{"formula": "AlAsGa2Sb2", "sg": "No. 156", "xc": "GGA-PBEsol", "formation enthalpy [eV per atom]": -0.2}
{"formula": "BaCPd2Te", "sg": "No. 99", "case": "biaxial ε_∥ = -1%, (001) plane", "xc": "GGA-PBEsol", "a-axis lattice constant [Å]": 3.872, "unit-cell edge length c [Å]": 6.813, "mass per unit volume [g/cc]": 7.961, "average nearest-neighbor distance ⟨d_NN⟩ [Å]": 2.497, "d_min(Pd–first shell) [Å]": 2.141, "distance from Pd to its farthest first-shell neighbor [Å]": 2.141}